Formula & Symmetry & System & Functional & Remark & Result \\
\hline
the sublimation Hf2(C6H15NSi)2(NMe2)4(s) → Hf2(C6H15NSi)2(NMe2)4(g) (C6H15NSi has SMILES CC(C)(C)[Si](C)(C)[N-2]) & - & molecular crystal, space group P21/c, 2 formula units per primitive cell & r2SCAN-D4//rev-vdW-DF2 & the same calculation in rev-vdW-DF2 missed its lab check on differences between like compounds & static sublimation energy (no vibrations) 136.5 kJ/mol; sublimation enthalpy at 298 K (estimated as the static energy minus 2RT) 131.5 kJ/mol; D4 dispersion part of the static sublimation energy 97.1 kJ/mol \\
TaN & P-6m2, hexagonal & interstitial boron (B$_{\mathrm{i}}$) diffusion, at rest B takes a site of N and pushes that atom out & RPBE on rescaled r2SCAN geometries & not checked against measurements; the path seems to pass a lower site, so the real barrier is higher; reaching this path from the most stable site may cost more & migration barrier for diffusion in three dimensions (without zero-point energy) 2.86 eV; migration barrier for diffusion in three dimensions (with zero-point energy from r2SCAN) 2.85 eV \\
GaN & - & boron–vacancy pair moving on the gallium sublattice, path: the lowest for long-range travel, charge -3 & r²SCAN & not checked against measurements & migration barrier 2.06 eV \\
gas-phase dissociative electron attachment e⁻ + InMe2(CH2tBu) → InMe(CH2tBu) + CH3⁻ & - & - & r2SCAN-D4//ωB97X-D3(BJ) & not checked against measurements & thermochemical threshold energy at 0 K 2.55 eV \\
SH⁻ + Zr(SH)$_3$ fragmentation channel in DEA to gaseous Zr(SH)$_4$ & - & - & B2GP-PLYP-D3(BJ)//ωB97X-D3(BJ) & not checked against measurements & thermochemical threshold energy at 0 K 1.74 eV \\
wurtzite GaN doped with 4.17% B on the cation sites & - & (0001) film at -1% biaxial strain, one quasi-random Ga46B2N48 cell, uniform polarization reversal through the layered hexagonal structure & GGA-PBEsol & the same calculation in r2SCAN+rVV10 missed its lab check; real films switch at far lower fields & intrinsic coercive field from the path's steepest slope (forward) 43.1 MV/cm; intrinsic coercive field from the path's steepest slope (backward) 43.2 MV/cm \\
gaseous InOI & - & name: iodooxoindium & binary-encounter-Bethe (BEB) theory on Hartree-Fock orbitals with an ωB97M-V threshold & not checked against measurements & total electron-impact ionization cross section at 70 eV 10.6 Å²; total electron-impact ionization cross section at 100 eV 10.2 Å²; total electron-impact ionization cross section at 200 eV 8.20 Å²; total electron-impact ionization cross section at 500 eV 4.92 Å²; total electron-impact ionization cross section at 1000 eV 3.03 Å² \\
Ir(111) surface with a 1/4 ML (2×2) oxygen overlayer in fcc hollow sites & - & surface Ir atom (bonded to 9 Ir, and to F of the adsorbate; 1.2 Å below the adsorbate-free surface's top heavy atom) beside adsorbed atomic F, coverage 0.98 per nm² & r2SCAN on r2SCAN+rVV10 geometries & - & Bader charge of Ir (ground state) 0.32 e; Bader charge of Ir (with the core hole, counting its charge) 0.13 e \\
reaction Rh(C2H4)(Cp)* → Rh(C2H4)* + (Cp)* on Rh(211) & - & - & harmonic transition-state theory on r2SCAN+rVV10//rev-vdW-DF2 & the same calculation in rev-vdW-DF2 missed its lab check on barriers; no saddle, as the path falls straight to the products; the slab's lower magnetic state isn't used & log10 of the forward rate constant in s⁻¹ (200 °C) 12.5; log10 of the forward rate constant in s⁻¹ (300 °C) 12.5; log10 of the forward rate constant in s⁻¹ (400 °C) 12.6; log10 of the backward rate constant in s⁻¹ (300 °C, per site at unit coverages) 6.2 \\
initially bare RuAl(110), after adsorbing 16.0 Br per nm² & - & reaction Br(g) → Br(surface), 1.00 nm² cell & r2SCAN+rVV10 & this method missed its lab check; a rebuilt layer, which a real surface needn't reach; r2SCAN+rVV10's magnetism here may be an artefact & mean reaction energy (from zero up to this coverage) -2.67 eV \\
TiI3 adsorbed on Si/Ti-terminated Ti5Si3(0001) & - & - & RPBE//rev-vdW-DF2 & the same calculation in rev-vdW-DF2 missed its lab check; its magnetic state may differ from rev-vdW-DF2's & adsorption energy (negative if bound) -3.40 eV; formation energy (against Ti(s), HI(g) and H2(g)) -6.00 eV \\
gas-phase reaction SiH4 + H2S → SiH3(SH) + H2 & - & - & transition-state theory on r2SCAN-D4//PBE0-D3(BJ) & not checked against measurements; the barrier from the reactants' complex may be much higher & log10 of the rate per molecule in s⁻¹ under 100 Pa of the co-reactant (200 °C) -15.8; log10 of the rate per molecule in s⁻¹ under 100 Pa of the co-reactant (300 °C) -12.3; log10 of the rate per molecule in s⁻¹ under 100 Pa of the co-reactant (400 °C) -9.8 \\
process CH$_3$C(O)OOH + GeH$_3$(GeH$_3$) → CH$_3$COOH + GeH$_3$(OGeH$_3$) in the aqueous phase & - & undissociated molecules at 1 mol/L in pure water, no explicit solvent & r2SCAN-D4/SMD//B3LYP-D4 & checked against only a few measurements & Gibbs energy of reaction at 25 °C -333.1 kJ/mol \\
4H-SiC & P63mc & P on Si's site next to interstitial C, 4H polytype, charge 0, spin 1/2, on the hexagonal site of Si, about Cs symmetry, nucleus: Si with 4 C at 1.83 to 1.89 Å, 3.62 Å from the atom with the most spin, mean of 2 alike & PBEsol on HSE06 geometries & the isotropic part lacks core polarization & isotropic ²⁹Si hyperfine coupling a -14.6 MHz; axial ²⁹Si hyperfine coupling b (A∥ = a + 2b) -0.98 MHz \\
In on Hf's site near the interface of amorphous HfO2 on amorphous InGaZn4O7 & - & 0.7 Å into the amorphous HfO2 from interface 1, at a site bonded to 5 O & HISS & one site in one model; the same calculation in HSE06 missed its lab check & transition level above valence band of amorphous InGaZn4O7 (+1/-1) 2.06 eV \\
amorphous 3:1:1 indium-gallium-zinc oxide & - & In atom (bonded to 5 O; 3.67 Å from the defect) at an O vacancy holding two H (charge 0; as two H on metals; the missing O was bonded to 3 In and 1 Ga; nearest metals Ga at 1.8 Å, In at 2.3 Å, In at 2.7 Å, In at 2.7 Å and In at 3.4 Å) & HSE06 on r2SCAN geometries & such values missed their lab check, which had only other elements; a learned potential made the glass & quadrupole coupling C_Q of ¹¹⁵In -321 MHz \\
low-density a-InGaZnO$_4$ model with ρ = 4.75 g·cm⁻³ & - & In atom (bonded to 6 O at 2.14 to 2.29 Å), defect-free, quenched sample 8 & r²SCAN & such values missed their lab check, which had only other elements; a learned potential made the glass; the sign means little, as η is near 1 & quadrupole coupling C_Q of ¹¹⁵In -136 MHz; field-gradient asymmetry η 0.99 \\
regular Si-O bond near the interface of Si4O5N2 on Si(001) & - & 0.7 Å into the Si from interface 1, total charge 0, reaction: Si-O + H2 → Si-H + H-O & RPBE & one path at one site in one model; not checked against measurements & forward barrier 1.08 eV; reverse barrier 1.07 eV; reaction energy (final less initial state) 0.02 eV \\
one Ni atom on free-standing monolayer 1T-PtSe2 with one Pt vacancy & - & - & RPBE on r2SCAN+rVV10 geometries & not checked against measurements; a trap on the path costs more to leave; from below, a trap on the path costs more to leave & barrier to pass through the sheet from where it lands (from above) 0.80 eV; barrier to pass through the sheet from where it lands (from below) 0.81 eV \\
RuH(CO)⁺ → RuH⁺ + CO (gas phase) & - & - & ωB97M-V//ωB97X-D3(BJ) & not checked against measurements; a ground state's spin is unsure & dissociation energy at 0 K 2.31 eV \\
NH$_3$(ads) → NH$_2$(ads) + H(ads) on Mo(110) at a CO precoverage of 7.1 nm⁻² & - & 1.12 nm² cell & harmonic transition-state theory on r2SCAN+rVV10//rev-vdW-DF2 & the same calculation in rev-vdW-DF2 missed its lab check on clean surfaces' barriers; the layer rearranges into a higher form than its reference, and a lower one may exist & log10 of the forward rate constant in s⁻¹ (200 °C) 2.8; log10 of the forward rate constant in s⁻¹ (300 °C) 4.5; log10 of the forward rate constant in s⁻¹ (400 °C) 5.7; log10 of the backward rate constant in s⁻¹ (300 °C, per site at unit coverages) 0.6 \\
gaseous FeO & - & name: iron monoxide & ωB97M-V//ωB97X-D3(BJ) & spin-contaminated & Fe 4s share of the extra electron's orbital in the relaxed anion 76 %; Fe 3d share of the extra electron's orbital in the relaxed anion 5 %; share of the extra electron's orbital in the relaxed anion that lies outside the free atoms' occupied shells 17 %; root-mean-square radius of the extra electron's orbital in the relaxed anion 2.1 Å \\
CHNH adsorbed on the (110) facet of Al$_3$Ta with Al as the terminating layer & - & - & RPBE//rev-vdW-DF2 & the same calculation in rev-vdW-DF2 missed its lab check & formation energy (against CH4(g), NH3(g) and H2(g)) 1.94 eV \\
the gas-phase ligand exchange NbF5 + AlH3 → NbHF4 + AlH2F & - & - & transition-state theory with Eckart tunneling on PBE0-D3(BJ)//ωB97X-D3(BJ) & not checked against measurements; in ωB97M-V at 300 °C it's limited by collisions, so only an upper bound; overstated, as the saddle lies below the reactants & log10 of the rate constant in cm³ molecule⁻¹ s⁻¹ (100 °C, high-pressure limit) -9.4; log10 of the rate constant in cm³ molecule⁻¹ s⁻¹ (200 °C, high-pressure limit) -9.3; log10 of the rate constant in cm³ molecule⁻¹ s⁻¹ (300 °C, high-pressure limit) -9.3; log10 of the rate constant in cm³ molecule⁻¹ s⁻¹ (400 °C, high-pressure limit) -9.2 \\